Calculated properties

Crystal  Space group  System  Functional  Result
(100) orthorhombic IrNiGe₂ surface  Pmn2₁, #31  film thickness 5.4 Å  DFT (PBE)  mean nearest-neighbour (NN) spacing 2.408 Å; geometric slab thickness excluding atomic radii 3.585 Å; minimum interatomic distance 2.368 Å
(112̄0) rhombohedral MgHgSe₂ surface  R3m, #160  film thickness 8.6 Å  r2SCAN meta-GGA  mean nearest-neighbour (NN) spacing 2.552 Å; geometric slab thickness excluding atomic radii 7.135 Å; minimum interatomic distance 2.515 Å
(112̄0) rhombohedral yttrium monoaluminate surface  R3̄c, #167  film thickness 5.3 Å  DFT (PBEsol)  mean nearest-neighbour (NN) spacing 1.911 Å; geometric slab thickness excluding atomic radii 4.453 Å; minimum interatomic distance 1.803 Å
(100) ε-dititanium nitride surface  -  film thickness 7.4 Å  DFT (PBE)  mean nearest-neighbour (NN) spacing 2.044 Å; geometric slab thickness excluding atomic radii 6.349 Å; minimum interatomic distance 1.975 Å
(112̄0) hexagonal VMoN₂ surface  P6₃/mmc, #194  film thickness 6.9 Å  DFT-LDA  mean nearest-neighbour (NN) spacing 1.989 Å; geometric slab thickness excluding atomic radii 5.415 Å; minimum interatomic distance 1.925 Å
(010) alpha-bismuth trioxide surface  -  film thickness 8.1 Å  DFT (PBEsol)  mean nearest-neighbour (NN) spacing 2.126 Å; geometric slab thickness excluding atomic radii 7.248 Å; minimum interatomic distance 2.106 Å
(112̄0) hexagonal YGa₂ surface  P6/mmm, #191  film thickness 8.5 Å  DFT (PBE)  mean nearest-neighbour (NN) spacing 2.718 Å; geometric slab thickness excluding atomic radii 6.854 Å; minimum interatomic distance 2.482 Å
(010) orthorhombic La₂PtAu surface  Amm2, #38  film thickness 3.9 Å  DFT (PBEsol)  mean nearest-neighbour (NN) spacing 2.849 Å; geometric slab thickness excluding atomic radii 2.819 Å; minimum interatomic distance 2.823 Å
(100) orthorhombic PtNiGeSi surface  Pmn2₁, #31  film thickness 3.6 Å  DFT (PBEsol)  mean nearest-neighbour (NN) spacing 2.359 Å; geometric slab thickness excluding atomic radii 2.954 Å; minimum interatomic distance 2.317 Å
(010) orthorhombic Hf₄CN surface  Cmmm, #65  film thickness 3.8 Å  DFT (PBE)  mean nearest-neighbour (NN) spacing 2.221 Å; geometric slab thickness excluding atomic radii 2.925 Å; minimum interatomic distance 2.208 Å
CaZn₂Sb₂  -  (101̄1)-oriented slab, roughly 14 Å in thickness, outermost Zn sites occupied by Mg  DFT (PBE)  mean nearest-neighbour (NN) spacing 2.805 Å; vertical height h between the lowest and highest atoms 11.82 Å; nearest-neighbour distance from a substitution site to the rest of the slab 2.708 Å
WO2Br2  Pmma  sheet, 2 layers  rev-vdW-DF2  mean nearest-neighbour (NN) spacing 2.086 Å; vertical height h between the lowest and highest atoms 13.50 Å; average layer-to-layer distance 8.564 Å